Ba2O6WZn in Fm-3m was studied in AM05 (remark: doubtful), where its hole effective mass (harmonic mean over directions) equals 0.830 m0.